Computed values

derived from HSE06, and from the study of doping limits (r2SCAN, against HSE06's band edges) gives kesterite CuZn2InS4 an energy difference between the n-type and p-type doping limits of 1.21 eV.

derived from HSE06, and from the study of doping limits (r2SCAN, against HSE06's band edges) predicts that monoclinic ZnAlAsS [Cc] has an energy difference between the n-type and p-type doping limits of 1.25 eV.

derived from HSE06, and from the study of doping limits (r2SCAN, against HSE06's band edges) predicts that rhombohedral ZnGa4As4S [R3m] has an energy difference between the n-type and p-type doping limits of 1.35 eV.

derived from HSE06, and from the study of doping limits (r2SCAN+rVV10, against HSE06's band edges) predicts that CuMg2AlTe4 [Pc] has an energy difference between the n-type and p-type doping limits of 0.78 eV.

derived from HSE06, and from the study of doping limits (r2SCAN+rVV10, against HSE06's band edges) predicts that orthorhombic Li4TiSe4 [Pnma] has an energy difference between the n-type and p-type doping limits of 1.21 eV.

derived from HSE06, and from the study of doping limits (r2SCAN, against HSE06's band edges) gives tetragonal ZnAl2GeP4 [I-4] an energy difference between the n-type and p-type doping limits of 1.02 eV.

derived from HSE06, and from the study of doping limits (r2SCAN, against HSE06's band edges) predicts that tetragonal Li3AgIn4S8 [P-4] has an energy difference between the n-type and p-type doping limits of 1.72 eV.

derived from HSE06, and from the study of doping limits (r2SCAN+rVV10, against HSE06's band edges) gives orthorhombic Li4GeTeSe3 [Pmn21] an energy difference between the n-type and p-type doping limits of 1.16 eV.

derived from HSE06, and from the study of doping limits (r2SCAN, against HSE06's band edges) predicts that Li6Mg6In6Te17Se [P1] has an energy difference between the n-type and p-type doping limits of 0.75 eV.

derived from HSE06, and from the study of doping limits (r2SCAN+rVV10, against HSE06's band edges) gives orthorhombic ScSnS2Br [Pnma] an energy difference between the n-type and p-type doping limits of 0.51 eV.

derived from HSE06, and from the study of doping limits (r2SCAN+rVV10, against HSE06's band edges) gives tetragonal ZnIn8Al6SiP16 [P-4] an energy difference between the n-type and p-type doping limits of 0.40 eV.

derived from HSE06, and from the study of doping limits (r2SCAN, against HSE06's band edges) predicts that monoclinic Li4MgN2 [C2/m] has an energy difference between the n-type and p-type doping limits of 0.85 eV.